Calculated properties

| crystal | symmetry | system | method | remark | result |
|---|---|---|---|---|---|
| clean Ru(0001) surface | - | reaction C6H6N* + NH3 → aniline + NH2* at a full inhibitor layer of aniline (bound by aniline → C6H6N* + ½ H2; 1.9 per nm²), 1.57 nm² cell, gas at 10 Pa | transition-state theory on optB88-vdW//r2SCAN+rVV10 | r2SCAN+rVV10 missed its lab check on layers' densities and losses | Arrhenius activation energy of the reaction from the adsorbed state at 250 °C 0.20 eV; log10 of the forward rate constant from the adsorbed state (s⁻¹) at 250 °C 10.8; log10(k_−1/s⁻¹) for the reverse step at 250 °C 12.9; E_a,des of the gaseous product at 250 °C (Arrhenius) 2.19 eV; base-10 logarithm of the product desorption rate constant in s⁻¹ at 250 °C -1.6; log10 of the reaction probability at 250 °C -13.7 |
| bare RuAl(110) | - | reacted RuCp2 (split into C10H9Ru (on Al and Ru) and H (on Ru)), coverage 1.00 per nm² | r2SCAN on r2SCAN+rVV10 geometries | other products may be lower | surface work function in the presence of the adsorbate 3.44 eV |
| hafnium(IV) silicate | I4₁/amd | As replacing Hf | DFT-HSE06 | this method missed its lab check | upper limit of the stable charge-state range 1 e; lowest stable charge state q -3 e |
| transition state 1 in the aqueous-phase Si–N scission of the SiBN model cluster Si(NH₂)₃-NHBH₂ by H₃PO₄ | - | 3 further explicit waters, etchant at 1 mol/L, associative path; at this point: Si-O forms and H transfer | B3LYP-D4/C-PCM | - | interatomic distance r(Si-N) for the bond to the departing group 1.728 angstrom; absolute value of the imaginary frequency 93 1/cm; forming Si–O bond distance 2.503 angstrom; forming bond–leaving group bond angle 78 ° |
| AlMe2(OiPr) adsorbed on β-Si3N4(0001) with 6.0 OH and 6.0 NH per nm² | - | coverage 0.67 per nm², intact | r2SCAN+rVV10 | the surface is metastable, as it has a lower form | q_ads (Bader, net) 0.09 e; ΔE_vac on adsorption -0.23 eV |
| cubic yttrium sesquioxide | Ia3̄ | F replacing O, charge 0, spin 1/2, about C1 symmetry, nucleus: Y with 6 O at 2.28 to 2.34 Å, 3.71 Å from the atom with the most spin | r2SCAN on HSE06 geometries | this charge is never the stable one | Voronoi spin population of the atom 0.115 electrons |
| the gas-phase ion-pair formation e⁻ + HfCp(NH2)3 → HfCp(NH2)2⁺ + NH2⁻ + e⁻ | - | - | B2GP-PLYP-D3(BJ)//ωB97X-D3(BJ) | not checked against measurements | 0 K thermochemical threshold energy 9.25 eV |
| gas-phase reaction Ga(NH2)(NMe2)2 → Ga(NMe2)2 + NH2 | - | - | a collision-limit estimate on r2SCAN-D4//PBE0-D3(BJ) | not checked against measurements | log₁₀ of the upper-bound high-pressure-limit rate coefficient in s⁻¹ at 200 °C -19.1; log₁₀ of the upper-bound high-pressure-limit rate coefficient in s⁻¹ at 300 °C -12.6; log₁₀ of the upper-bound high-pressure-limit rate coefficient in s⁻¹ at 400 °C -8.0 |
| the aqueous reaction HCl + Zn(OH)(OIn(OH)2(H2O))(H2O)2 → In(OH)3(H2O) + ZnCl(OH)(H2O)2 | - | undissociated molecules at 1 mol/L in pure water, no explicit solvent | r2SCAN-D4/SMD//B3LYP-D4 | checked against only a few measurements | Δ_rG(25 °C) -39.9 kJ/mol |
| post-reaction complex of the ligand exchange Ga(C₂H₅)₃ + Si₂H₆ → GaH(C₂H₅)₂ + CH₃CH₂SiH₂SiH₃ in the gas phase | - | singlet | ωB97X-D3(BJ) | - | S − ΣS(free reactants) at 298 K, 1 bar -162.3 J/(mol K); internuclear distance R(Ga–H) of the additional bond between the two reactant fragments 2.04 angstrom; bond order (Mayer) of the additional Ga···H bonding interaction between the reactants 0.15; Hirshfeld charge of the first reactant fragment 0.02 e |
| amorphous In-Ga-Zn oxide (In:Ga:Zn = 4:2:3) | - | Zn atom (bonded to 4 O; 3.57 Å from the defect) at interstitial H (charge -1; as H on metal; nearest metals Zn at 1.6 Å, In at 2.1 Å, In at 2.9 Å, In at 3.0 Å and In at 3.1 Å) | HSE06 on r2SCAN geometries | such values missed their lab check; a learned potential made the glass; usually not the lowest form at this charge | ⁶⁷Zn C_Q -30.4 MHz |
| extra Al atom in phosphosilicate glass with one P to eight Si | - | charge +3, Fermi level at mid-gap, mean over cells' lowest sites | PBEsol on r2SCAN geometries | not checked against measurements; the glass is a bond-switching model | E_sol (ref. bulk Al) 2.59 eV; solution energy referenced to the isolated Al atom -1.21 eV |
| the gas-phase silylation Ru(Me-amd)2(CO)2 + Si2H6 → Ru(Me-amd)(SiH3)(CO)2 + SiH3N(C(CH3)(NCH3))(CH3) | - | Me-amd: N,N'-dimethylacetamidinate | transition-state theory with Eckart tunneling on ωB97M-V//ωB97X-D3(BJ) | not checked against measurements | log10 of the ratio of reaction rate to collision rate at 100 °C in the high-pressure limit -21.7; log10 of the ratio of reaction rate to collision rate at 200 °C in the high-pressure limit -18.6; log10 of the ratio of reaction rate to collision rate at 300 °C in the high-pressure limit -16.5; log10 of the ratio of reaction rate to collision rate at 400 °C in the high-pressure limit -15.0 |
| F-adsorbed TiN(100) (θ = 5.6 F/nm², initially adsorbate-free surface) | - | reaction HF(g) → F(surface) + 1/2 H2(g), 0.71 nm² cell | RPBE//r2SCAN+rVV10 | not checked against measurements | average reaction energy from zero to this coverage -1.31 eV |
| ZrO₂ + 3.12 at.% Mg (cation basis), orthorhombic Pbca, antipolar, with 1.56% of O sites empty to balance the dopant charge | - | clamped to the polar phase's (111) plane at -1% biaxial strain, in its own lowest orientation, one quasi-random Zr31MgO63 cell | r2SCAN+rVV10 | not checked against measurements | short lattice constant of the pseudocubic cell 5.024 angstrom; pseudocubic lattice parameter b_pc, with a_pc ≤ b_pc ≤ c_pc 5.077 angstrom; maximum pseudocubic lattice parameter 5.241 angstrom |
| the reaction Mo(NH2)(CO)2* → Mo(CO)2* + NH2* on Mo/N-terminated β-Mo2N(001) | - | - | harmonic transition-state theory on optB88-vdW//rev-vdW-DF2 | the same calculation in rev-vdW-DF2 missed its lab check on barriers; the surface itself rearranges | lg(k_fwd/s⁻¹) at 200 °C -1.6; lg(k_fwd/s⁻¹) at 300 °C 0.9; lg(k_fwd/s⁻¹) at 400 °C 2.7; log10 of the reverse rate coefficient in s⁻¹ per surface site at 300 °C, for unit coverages of the reacting species 4.3 |
| amorphous SiO2 with 4.1 OH per nm² | - | MoCl5 adsorbed on a full inhibitor layer of acetic acid (bound by AcOH + OH* → C2H3O2* + H2O; 3.4 per nm²), 1.45 nm² cell | r2SCAN+rVV10 | not checked against measurements; one patch of a glass that a learned potential made; the slab has a lower form | adsorption energy of the intact molecule, negative when bound -1.18 eV |
| unsupported (112̄0) slab of corundum-type α-Al₂O₃ (space group R3̄c) containing 6 cation layers | - | indexed on a 4.8 × 4.8 × 13.0 Å cell, at +2% biaxial strain, bare | one-shot HSE06 on r2SCAN+rVV10 orbitals and geometries | this method missed its lab check; the k-mesh can miss a band edge | ionisation energy from the bulk band edge (mean of both faces) 9.40 eV |
| gas-phase reaction SiH4 + NH3 → SiH3(NH2) + H2 | - | - | PBE0-D3(BJ) | not checked against measurements; the barrier from the reactants' complex may be much higher | Δ‡H (one step, 298 K, from separated reactants) 156.2 kJ/mol; ΔS^‡ of the elementary step at 298 K and 1 bar, vs. separated reactants -125 J/(mol K) |
| one Ti atom on free-standing monolayer 1H-MoS2 with one S vacancy in the upper face, at 6% biaxial tension | - | - | HSE06+rVV10 on r2SCAN+rVV10 geometries | not checked against measurements; leaving the opening costs more | energy barrier for penetration through the sheet from above, measured from the landing site 0.59 eV; through-sheet diffusion barrier from below, starting at the landing site 0.59 eV; E_b for penetration through the sheet, from the most stable site 0.59 eV |
| a-HfO₂ (6.7 OH/nm²) | - | reaction O-H* + HfI4 → O-HfI3* + HI at a full inhibitor layer of butylphosphonic acid (bound by BuPO3H2 + OH* → PC4H10O3* + H2O; 3.3 per nm²), 1.19 nm² cell, gas at 10 Pa | transition-state theory on r2SCAN+rVV10 | not checked against measurements; from a constrained structure, not a true saddle; one patch of a glass that a learned potential made; the true top may be higher; with estimated vibrations | base-10 logarithm of the per-site net rate in s⁻¹ at 150 °C, assuming no competing reactions -8.8; base-10 logarithm of the per-site net rate in s⁻¹ at 250 °C, assuming no competing reactions -7.5; base-10 logarithm of the per-site net rate in s⁻¹ at 350 °C, assuming no competing reactions -6.6 |
| Si (Fd-3m) with Sb on 0.463% of the Si sites (2.3×10²⁰ cm⁻³) | - | periodic array of neutral dopants, at the undoped r2SCAN lattice | DFT-r2SCAN | the same calculation in HSE06 missed its lab check | SOC-induced change in the optical effective mass (undoped host, rigid-band approximation, same electron concentration) 0.0 % |
| one Cu atom replacing one Si atom 5.1 Å under the Si-terminated (011) face of PtSi | - | axes b < a < c | RPBE on rescaled rev-vdW-DF2 geometries | the same calculation in rev-vdW-DF2 missed its lab check on pure metals | energy to replace one silicon atom with copper using the elemental solids as reservoirs 0.52 eV |
| gas-phase reaction between SiCl₄ and CH₃ yielding SiCl₃ and CH₃Cl by abstraction | - | - | ωB97X-D3(BJ) | - | length of the reacting Si–Cl bond in the first reactant 2.02 angstrom; Si-Cl Mayer BO (reacting bond, reactant 1) 1.25; atomic charge of Si in the first reactant from Hirshfeld population analysis 0.34 e |